Simulation summary

We ran PBEsol on the (100) surface of TaIr (space group Pmma) (6.9 Å film) and found that its vacuum work function is 4.83 eV.